Computed values

## AlTaSe₂S₂ (No. 2)
LDA results
remark: doubtful: it includes the strain energy of another functional's geometry
mixing enthalpy with respect to P2/m AlTaS₄ and P2/m AlTaSe₄: 4.018 meV atom⁻¹

## Cu3NiTe3Se (R3m)
AM05 results
DOS within ~0.4 eV of E_F: 0.728 states/eV per atom
mixing enthalpy with respect to P4̄3m Cu₃NiTe₄ and P4̄3m Cu₃NiSe₄: -7.084 meV atom⁻¹

## CsK2NaAu2As2 (Pm)
HSE06 results
ΔH_f: -0.51 eV per atom

## NiSn4 (P4/nbm), (100) surface, 9.4 Å film
HSE06 results
calculated band gap E_g: 0.00 eV

## In₅NP₄ (112̄0) surface (No. 160), slab thickness = 8.1 Å
r²SCAN results
E_surf: 0.59 J/m2

## CaScCuSe₃ (No. 11)
HSE06 results
calculated band gap E_g: 1.29 eV

## ilmenite ZnSnO₃ (112̄0) surface, slab thickness = 10.6 Å
r²SCAN results
remark: doubtful: the cell isn't fully relaxed
E_surf: 1.42 J/m2

## Cu₂CdSnSSe₃ (No. 8), Cl incorporated on the Se sublattice (site 2 of 2), 1 out of 12
r²SCAN results
ΔE_sub: 0.06 eV

## Rb₂LiTiCl₆ (No. 164)
HSE06 results
largest local magnetic moment (spin contribution): 0.865 Bohr magnetons

## MgZnO2 (P63mc), neutral O vacancy (next to 1 Mg and 3 Zn), 32-atom cell
HSE06 results
calculated largest energy gap near the Fermi level: 2.416 eV
calculated ε(lowest unoccupied) − ε(highest occupied): 2.416 eV
experimental value: Mg0.5Zn0.5O (alloy): band gap = 4.5 eV (film)

## AsP₃ (No. 8)
rVV10 results
cell volume per atom: 22.5 Å3/atom

## Zn3SSe2 (Cc)
M06 results
calculated band gap E_g: 3.10 eV

## MnCoGe (P63/mmc), Ni substituting for Ge, 1 in 12
rVV10 results
DOS within ~0.4 eV of E_F: 0.878 states/eV per atom
spin polarization near the Fermi level: 0.61 %
net magnetic moment of the simulation cell (spin only): 33.16 Bohr magnetons
largest local magnetic moment (spin contribution): 2.443 Bohr magnetons

## Ca₂MgNi₂O₆ (No. 38)
BEEF-vdW results
remark: doubtful: it includes the strain energy of another functional's geometry
mixing enthalpy with respect to I4/mmm Ca₃Ni₂O₆ and I4/mmm Mg₃Ni₂O₆: 2.389 meV atom⁻¹

## MnPd2Ga (I4/mmm), neutral Mn-on-Pd antisite, 32-atom cell
r²SCAN results
average outward relaxation of the first-neighbor shell around the defect: -0.003 Å
largest displacement of a host atom: 0.053 Å

## MnRh₅Se₈ (No. 119), S incorporated on the Se sublattice (next to 4 Rh), 1 out of 16
PBEsol results
a-axis length: 7.211 Å
c-axis length: 10.23 Å
average bond length at the dopant site (4 nearest neighbors): 2.339 Å
volume change per atom: -1.025 %

## TiGeTe4 (Cmc21), sheet, 2 layers
rVV10 results
electron affinity χ: 4.41 eV

## TiAl8 (I4/mmm), (110) surface, 12.2 Å film
LDA results
E_surf: 1.18 J/m2

## CaYAu₂Ga₄ (No. 38), Zr incorporated on the Ca sublattice, 1 out of 4
HSE06 results
DOS within ~0.4 eV of E_F: 0.254 states/eV per atom

## ScCu₆O₈ (No. 225), neutral missing Sc atom, 60 atoms/cell
EV93 results
DOS within ~0.4 eV of E_F: 0.503 states/eV per atom

## Ca₂Pd₂Cu (No. 71), neutral Pd-on-Cu antisite, 30 atoms/cell
r²SCAN results
average outward relaxation of the first-neighbor shell around the defect: 0.113 Å
largest displacement of a host atom: 0.113 Å

## cubic perovskite SrTiO₃, C incorporated on the O sublattice, 1 out of 24
HSE06 results
calculated largest energy gap near the Fermi level: 1.500 eV
calculated ε(lowest unoccupied) − ε(highest occupied): 1.500 eV
net magnetic moment of the simulation cell (spin only): 2 Bohr magnetons
largest local magnetic moment (spin contribution): 0.726 Bohr magnetons
experimental value: undoped SrTiO3 (cubic perovskite, Pm-3m): band gap = 3.2 eV

## ReTe2, neutral Te vacancy (site 1 of 4) in a sheet, 36-atom cell
HISS results
remark: doubtful
ionization energy: 4.89 eV

## FeCoPdNi (110) surface (No. 99), slab thickness = 7.2 Å
r²SCAN results
net spin moment: 1.51 μB/atom

## K2PbSnAs2 (P3m1), (11-20) surface, 6.3 Å film
PBEsol results
ionization energy: 3.49 eV

## Pb₂CdSnTe₄ (112̄0) surface (No. 160), slab thickness = 11.2 Å
HISS results
ionization energy: 5.16 eV

## Nb₄AsP₃ (No. 6), Pb incorporated on the As sublattice (site 2 of 2), 1 out of 4
MACE-MPA-0 (machine-learned potential) results
ΔE_sub: 3.15 eV

## Pt₅Sn (No. 65), neutral missing Sn atom, 36-atom simulation cell, Sn-rich chemical potentials
r²SCAN results
formation energy E_f: 2.12 eV

## Ir3CoCu2Al6 (Pmm2)
PBEsol results
a-axis length: 2.929 Å
unit-cell edge length b: 4.201 Å
c-axis length: 12.62 Å

## In₃GaP₃Sb (010) surface (No. 38), slab thickness = 20.9 Å
PET-OMat-S (machine-learned potential) results
E_surf: 0.60 J/m2

## ScIn₂CrS₆ (No. 146), neutral Li in an interstitial position, 40-atom supercell, elemental reference states
MS-PBEl results
remark: doubtful: it includes the strain energy of another functional's geometry
formation energy E_f: -0.94 eV

## Ca₃MnN₃ (No. 63), C incorporated on the N sublattice (5-fold site), 1 out of 12
LDA+U results
net magnetic moment of the simulation cell (spin only): 0.999 Bohr magnetons
largest local magnetic moment (spin contribution): 2.069 Bohr magnetons